Task: estimate the vdW-DF-cx result for ordered In0.5Ga0.5P in P3m1 (biaxially strained by +1.5% in the (0001) plane).
Answer: hole conductivity effective mass (directional harmonic mean) 0.164 m₀

Q: What does HSE06 hybrid DFT give for Pd4Ge in P4/nbm?
A: The V/N is 16 Å^3/atom.

Q: What does HSE06 hybrid DFT give for BaScAuTe3 in Cmcm (-0.8% biaxial strain in the (001) plane)?
A: The calculated minimum direct band gap is 1.136 eV, the E_strain is 1.156 meV/atom and the avg. in-plane stress (+ = tension) is -0.775 GPa.

Q: What does DFT (PBEsol) give for Fe3Pt12Al in P4/mmm (biaxially strained by +2.25% in the (001) plane)?
A: The DOS near E_F (about ±0.4 eV) is 0.858 states/eV per atom, the spin polarization near the Fermi level is -5.48 %, the highest spin moment of any atom is 3.349 μ_B, the E_strain is 12.62 meV/atom and the avg. in-plane stress (+ = tension) is 5.736 GPa.

Task: estimate the r2SCAN meta-GGA result for Ag2InSn in P2_1/m.
Answer: DOS near E_F (about ±0.4 eV) 0.325 states/eV per atom

Task: estimate the r2SCAN meta-GGA result for CoAl in P2_13 (constrained to the PtAl lattice).
Answer: average nearest-neighbour interatomic distance 2.477 Å and mean Co-site bond distance (CN = 7) 2.617 Å

Task: estimate the DFT-LDA result for Mn2CuGa in P4/mmm.
Answer: orbital magnetic moment μ_L of the most magnetic species 0.018 μ_B

In experiments on TaC (rock salt, Fm-3m), the bulk modulus is 283 GPa (single crystal, from measured single-crystal elastic constants).
Task: estimate the DFT (PBEsol) result for TaC in P6_3/mmc (initial structure: wurtzite).
Answer: B_0 270 GPa

Task: estimate the DFT (PBEsol) result for Zr5Cr in Cmmm (remark: doubtful: it relaxed to a cell whose proportions differ from the given one's by over 8%).
Answer: magnetization M 0.1 μ_B/atom

Task: estimate the PET-MAD-S 1.6+D3(BJ) (machine-learned potential) result for Al2STe2 in Imm2.
Answer: V/N 28 Å^3/atom

Task: estimate the PET-MAD-S 1.6 (machine-learned potential) result for Cu3Sb4 in C2/m (P = 7.5 GPa) (remark: doubtful: it relaxed to a cell whose proportions differ from the given one's by over 8%).
Answer: V/N 19 Å^3/atom

Task: estimate the RPA@r²SCAN result for ScHfNi4Al2 in P-6m2.
Answer: formation energy per atom -0.6 eV/atom